Calculated properties

formula  system  method  remark  result
SiO2(101) (α-cristobalite, single SiOH: 4.9 nm⁻²)  Al atom (bonded to 4 Cl) of intact adsorbed Al2Cl6, adsorption density 0.61 nm⁻²  PBEsol ΔSCF on r2SCAN+rVV10 geometries  its lab check passed, but had no case like this; partly dissociated, with a bond stretched by over 18%; its calibration, in a metal, may not carry over; at best metastable, as a reacted form is lower  Al 2p3/2 XPS peak position on a binding-energy scale zeroed at the adsorbate-free surface's vacuum level and calibrated with one measured line 80.93 eV
bare (111)-oriented aluminum surface  surface Al atom (bonded to 9 Al, and to In of the adsorbate; 0.1 Å above the adsorbate-free surface's top heavy atom; one of 2 alike) beside reacted InMe3 (split into C2H6In (on Al) and CH3 (on Al)), adsorption density 0.91 nm⁻²  r2SCAN ΔSCF on r2SCAN+rVV10 geometries  its lab check passed, but had no case like this; other products may be lower  binding energy E_b of the aluminum 2p3/2 level with respect to the Fermi energy after calibration to one experimental line 72.51 eV; Al 2p3/2 CLS relative to the substrate component -0.14 eV; ΔBE_initial(Al 2p3/2) vs. substrate peak -0.08 eV; final-state contribution to the Al 2p3/2 core-level shift relative to the substrate peak -0.06 eV
clean NiAl(110)  surface Al atom (bonded to 6 Ni and 3 Al, and to Cl of the adsorbate; 0.1 Å above the adsorbate-free surface's top heavy atom; one of 4 alike) beside intact adsorbed TiCl4, adsorption density 1.08 nm⁻²  PBEsol ΔSCF on r2SCAN+rVV10 geometries  its lab check passed, but had no case like this; its calibration, in a metal, may not carry over  binding energy E_b of the aluminum 2p3/2 level with respect to the Fermi energy after calibration to one experimental line 72.86 eV
α-Al2O3 (0001) (hydroxylated, bridging OH: 15.3 nm⁻²)  surface Al atom (bonded to 5 O, and to F of the adsorbate; 0.9 Å below the adsorbate-free surface's top heavy atom) beside reacted PF5 (split into F4HOP (with OH from the slab, with no bond to the surface) and F (on Al)), adsorption density 0.73 nm⁻²  r2SCAN ΔSCF on r2SCAN+rVV10 geometries  its lab check passed, but had no case like this; its calibration, in a metal, may not carry over; other products may be lower  Al 2p3/2 XPS peak position on a binding-energy scale zeroed at the adsorbate-free surface's vacuum level and calibrated with one measured line 77.67 eV